DFT results

- HfZr3O8 in I-42m, No. 121, (001) facet: r²SCAN E_surf 1.4 J/m^2
- Hg3ZnF4 in P21/c, No. 14, (100) facet: r2SCAN+rVV10 ionisation potential from a semi-local functional 6.60 eV, electron affinity χ from a semilocal functional 5.22 eV
- Co3ZnN in Pm-3m, No. 221: r²SCAN compression modulus 218 GPa
- MgHfIr2 in Fm-3m, No. 225, point defect V_Mg (q = 0), Mg-rich: r²SCAN formation energy E_f 2.9 eV
- Sc2TiB5 in Cmcm, No. 63: r²SCAN net magnetic moment μ 0.0 μB per atom
- V9W3Fe4Sb2 in Imm2, No. 44: r²SCAN volume per atom 15 Å³ per atom
- LaBP2 in I-42d, No. 122: HSE06+D3 volume per atom 17 Å³ per atom
- BaW6O12 in R-3, No. 148: r²SCAN lowest zone-center optical phonon frequency 68 cm-1, maximum phonon frequency ω_max at the Gamma point (no NAC) 766 cm-1
- Cu3Mn2Ta2O12 in Pn-3, No. 201, (201) facet: r2SCAN+U E_surf 1.6 J/m^2
- CsAlS4 in P4/ncc, No. 130: r2SCAN+rVV10 net magnetic moment μ 0.0 μB per atom
- Mn4FeGeB2 in I4/mcm, No. 140: r²SCAN net magnetic moment μ 1.5 μB per atom
- ZnZr4N3 in P63/mmc: r²SCAN shear modulus 99 GPa, elastic modulus 251 GPa